## the aqueous cleavage of the Si-Ge bond of SiH2(GeH3)-GeH3 (a cluster model of SiGe) by HF, 4 further explicit waters, etchant at 1 mol/L, associative path
PBE0-D3(BJ)/SMD//B3LYP-D4 results
remark: this method missed its lab check; a structure keeps a stray imaginary mode; ωB97M-V's barriers for Ge and SiGe are far above those from measured etch rates
Gibbs free energy barrier at 25 °C (largest rise from the reactants or any preceding minimum): 101.0 kJ mol⁻¹
base-10 logarithm of the per-bond Eyring rate in s⁻¹ at 25 °C and an etchant concentration of 1 mol L⁻¹: -4.9

## reaction in which H$_2$SO$_5$ oxidizes the Si-Si bond of the silicon model cluster SiF$_3$-SiH$_3$ in water, stepwise oxidation mechanism, with 3 additional explicit waters, etchant as a preformed complex at 1 M
r²SCAN-D4/SMD//B3LYP-D4 results
remark: this method missed its lab check
Gibbs free energy barrier at 25 °C (largest rise from the reactants or any preceding minimum): 48.1 kJ mol⁻¹
log10 of the Eyring rate constant per bond (s⁻¹) at 25 °C and 1 M preassociated etchant: 4.4

## the aqueous cleavage of the Si-N bond of Si(NH2)2(OH)-NHSiH3 (a cluster model of silicon nitride) by acid hydrolysis with H3O⁺, 4 further explicit waters, etchant at 1 mol/L, a second alternative to the lowest path found, associative path
ωB97M-V/C-PCM//B3LYP-D4 results
remark: this method missed its lab check; ωB97M-V's Si-N barriers are far below those from measured etch rates
Gibbs free energy barrier at 25 °C (largest rise from the reactants or any preceding minimum): 86.7 kJ mol⁻¹

## B(OH)$_2$-OSi(OH)$_3$ + H$_3$PO$_4$ reaction in water (B–O cleavage, borosilicate glass cluster model), cluster-continuum, 1 added explicit waters, etchant at 1 M, addition–elimination via an adduct
LC-ωPBE-D3(BJ)/SMD//B3LYP-D4 results
remark: this method missed its lab check
Gibbs free energy barrier at 25 °C (largest rise from the reactants or any preceding minimum): 45.4 kJ mol⁻¹
base-10 logarithm of the per-bond Eyring rate in s⁻¹ at 25 °C and an etchant concentration of 1 mol L⁻¹: 4.8

## the aqueous cleavage of the Ge-O bond of Ge(OH)3-OGe(OH)3 (a cluster model of GeO2) by water, no further explicit waters, etchant at 1 mol/L, an alternative to the lowest path found, associative path
ωB97M-V/C-PCM//B3LYP-D4 results
remark: this method missed its lab check
Gibbs free energy barrier at 25 °C (largest rise from the reactants or any preceding minimum): 108.5 kJ mol⁻¹

## Ge-O bond breaking by F⁻(aq) in GeO$_2$ modeled as a Ge(OGeH$_3$)$_2$(OH)-OGeH$_3$ cluster, 3 additional explicit water molecules, 1 M etchant, associative mechanism
PBE0-D3(BJ)/SMD//B3LYP-D4 results
remark: this method missed its lab check
Gibbs free energy barrier at 25 °C (largest rise from the reactants or any preceding minimum): 77.4 kJ mol⁻¹
base-10 logarithm of the per-bond Eyring rate in s⁻¹ at 25 °C and an etchant concentration of 1 mol L⁻¹: -0.8

## the aqueous cleavage of the W-O bond of WO2(OH)-OWO2OH (a cluster model of WO3) by OH⁻, 1 further explicit water, etchant at 1 mol/L, hydrolysis
ωB97M-V/SMD//B3LYP-D4 results
remark: this method missed its lab check; the metal has fewer neighbors than in many solids, so may react far more easily than its film; the metal may hold too few waters; with so few waters the barrier may be far off; ωB97M-V's barriers on metals are below measured ones; forms with a further bridge, which can be much lower, were left out
Gibbs free energy barrier at 25 °C (largest rise from the reactants or any preceding minimum): 31.1 kJ mol⁻¹
base-10 logarithm of the per-bond Eyring rate in s⁻¹ at 25 °C and an etchant concentration of 1 mol L⁻¹: 7.3

## aqueous cleavage of the Si-H bond of Si-H on the dimer of a nine-atom cage cut from Si(100) and capped with H (a cluster model of silicon) by HF with H3O⁺, reactants plus 3 explicit H2O, preformed etchant complex conc. 1 M, direct non-adduct route
r²SCAN-D4/SMD//B3LYP-D4 results
remark: this method missed its lab check
Gibbs free energy barrier at 25 °C (largest rise from the reactants or any preceding minimum): 124.4 kJ mol⁻¹
log10 of the Eyring rate constant per bond (s⁻¹) at 25 °C and 1 M preassociated etchant: -9.0